r2SCAN predicts that Cu diffusion along the Σ7 (21-30)[0001] symmetric tilt grain boundary in hcp Ru (remark: this method missed its lab check) has an activation energy for diffusion along [0001] (including any defect formation energy) of 2.21 eV and an activation energy for diffusion along [4-510] (including any defect formation energy) of 3.27 eV.